Calculated properties

r²SCAN+rVV10 with HSE06 band edges gives Te vacancy in CsTmZnTe3 [Cmcm] (site 8f at 0 0.38 0.55) (remark: further charges may be stable; 4f levels left out) a (2+/0) thermodynamic transition level above the valence band edge of 0.63 eV and a (2+/0) thermodynamic transition level below the conduction band edge of 1.46 eV.

HSE06 hybrid DFT gives the (01-18) surface of CdZnTeSe [R3m] (ending in CdSe over ZnTe, from the bulk band edges) a valence band maximum below the vacuum level of 5.97 eV.

r²SCAN+U predicts that a random alloy of Ni0.25Mn0.75MoO4 [P2/c] has an average magnitude of the local Mn spin moment (atomic spheres) of 4.09 μB and an average magnitude of the local Ni spin moment (atomic spheres) of 1.70 μB.

r2SCAN meta-GGA predicts that the (101) surface of CoPd2Se2 [Ibam] (ending in Pd over Se) has a surface formation energy of 0.68 J/m^2.

r²SCAN with HSE06 band edges gives an O vacancy (V(O)) in CaMgSi2O6 [C2/c, no. 15] (at (0.13, 0.1, 0.69), Wyckoff 8f, defect E_form minimized over allowed chemical potentials) (remark: further charges may be stable) an E_f(q = +2, EF = E_VBM) of -5.51 eV, an E_f(q = +1, EF = E_VBM) of -1.64 eV and an E_f(q = 0, EF = E_VBM) of 1.85 eV.

r²SCAN with HSE06 band edges gives Na on Cs's site in CsNO2 [P3121] a number of unpaired electrons (q = +1) of 1 and a number of unpaired electrons (q = 0) of 0.00.

r²SCAN with HSE06 band edges predicts that a Tb substitutional on Y (Tb(Y)) in yttrium magnesium indium sulfide YMgInS4 [Imma, no. 74] (under the most favorable growth conditions for the defect) has an E_f(q = +1, EF = E_VBM) of -0.03 eV and an E_f(q = 0, EF = E_VBM) of 0.07 eV.

r²SCAN with HSE06 band edges predicts that an O substitutional on F (O(F)) in BaSF [C2/m, no. 12] (remark: further charges may be stable) has an emission linewidth at 300 K for electron capture by the 0 charge state of 0.48 eV.